Computed values

gallium aluminum phosphide GaAl4P5 (Imm2), same cell size and shape as GaAl4As5 | PBEsol | average nearest-neighbor distance: 2.458 Å | average P-site bond length (4 nearest neighbors): 2.459 Å